DFT results

Calculations on YTiF6 (Fm-3m) with r2SCAN yield an atomic volume of 17.7 A^3/atom. Calculations on a substitutional potassium impurity at the barium site (K_Ba) (site 1 of 2) in Ba3 Hf2 O9 Y1 (No. 164) (11.1% K) with r2SCAN yield a density of states within about 0.4 eV of the Fermi energy of 0.729 states/eV per atom. With r2SCAN, we obtain for the (001) surface of V3CrMn (Cmcm) (8.1 Å film) a work function φ of 4.79 eV. With vdW-DF, we obtain for an Ag1 In1 La1 Sr1(110) slab (No. 216) (5.5 Å film) a density of states within about 0.2 eV of the Fermi energy of 0.946 states/eV per atom.